First-principles data

At the HSE06 level, P substituting for N (next to 3 Ga and 3 In) in ScIn2GaN4 (R3m) (25% P) shows a theoretical gap between the highest occupied and lowest unoccupied levels of 0.000 eV.